First-principles data

Crystal & Symmetry & Theory & cRPA Hund's coupling J for the frontier d bands [eV] & ion-to-ion electron-transfer cost over the orbitals' spread due to hopping & Frontier d-band interaction-to-bandwidth ratio U/W (cRPA) & Hubbard parameter U of the frontier d bands in the constrained random-phase approximation [eV] \\
\hline
Li2NbO6Ru & P2/c, monoclinic & constrained RPA (on r2SCAN's bands without spin) & 0.22 & 1.73 & 1.43 & 2.4 \\
3R-NbSe2 & - & constrained RPA (on r2SCAN's bands without spin) & 0.19 & 0.29 & 0.29 & 1.5 \\